Computed values

Task: estimate the DFT-HSE06 result for the magnesium cadmium mercury selenide MgCdHg2Se4 in R3m (R3m ordering, 40% unlike pairs).
Answer: energy relative to the R3m order with 20% unlike pairs 0.554 meV/atom